First-principles data

At the G0W0@r2SCAN level, Au3BrRb4 (Cmcm) shows a computed minimum direct gap minus fundamental gap from G0W0, excluding exciton binding of 0.00 eV.